According to DFT-PBEsol, Cu6MnO8 [No. 139] has a DOS within ~0.4 eV of E_F of 0.410 states/eV per atom, a spin polarisation in the vicinity of the Fermi level of 11.35 % and a maximum local spin moment of 3.466 μB.

At the LAK level, CaHf3N [R-3m] shows a DOS within ~0.4 eV of E_F of 0.792 states/eV per atom.

At the DFT-PBEsol level, Zr-site Hf in GeMg2Rh4Zr [No. 123] (1 in 4) shows a DOS within ~0.4 eV of E_F of 0.291 states/eV per atom.

At the r2SCAN+SOC level, a neutral vacancy on the Ge sublattice in ordered WGe0.5Si1.5 [No. 11] (24-atom cell) shows a DOS within ~0.4 eV of E_F of 0.330 states/eV per atom.

According to DFT-PBEsol, Cr substituting for Cu in L11 PtCu [R-3m] (1 in 16) has a DOS within ~0.4 eV of E_F of 0.580 states/eV per atom, a spin polarisation in the vicinity of the Fermi level of 11.94 % and a maximum local spin moment of 2.811 μB.

According to DFT-HSE06, AuMg4P4Pd9 [No. 8] (close pair) has a DOS within ~0.4 eV of E_F of 0.190 states/eV per atom.

At the DFT (LDA) level, a neutral vacancy on the Pt sublattice in Bi3Mg8Pt2 [No. 65] (26-atom cell) shows a DOS within ~0.4 eV of E_F of 0.347 states/eV per atom.

According to r2SCAN+SOC, Si3Zr5 [No. 162] has a DOS within ~0.4 eV of E_F of 0.478 states/eV per atom.

At the DFT-PBEsol level, InRh2Zr2 [No. 127] shows a DOS within ~0.4 eV of E_F of 0.664 states/eV per atom.

At the DFT-PBEsol level, a neutral Al-on-Ga antisite (site 1 of 2) in ZnGa3Al12 [P4/mmm] (32-atom cell) shows a DOS within ~0.4 eV of E_F of 0.412 states/eV per atom.

At the HISS level, In2AlSb3 [Cmc21] shows a DOS within ~0.4 eV of E_F of 0.272 states/eV per atom.

At the DFT-r2SCAN level, Hf-site Ta in ordered Hf0.5Zr1.5C [No. 164] (16.7% Ta) shows a DOS within ~0.4 eV of E_F of 0.715 states/eV per atom.

According to DFT-PBEsol, SbSc4Te3 [No. 12] has a DOS within ~0.4 eV of E_F of 0.668 states/eV per atom.

At the DFT-PBEsol level, Ag-site Cd (site 1 of 3) in Ag2Cu [No. 164] (1 in 24) shows a DOS within ~0.4 eV of E_F of 0.276 states/eV per atom.

According to DFT-PBEsol, Al4C6Hf2Nb [No. 166] has a DOS within ~0.4 eV of E_F of 0.187 states/eV per atom.

According to vdW-DF2, the neutral Au self-interstitial in Al4AuPt3Y2 [No. 115] (30-atom cell) has a DOS within ~0.4 eV of E_F of 0.511 states/eV per atom.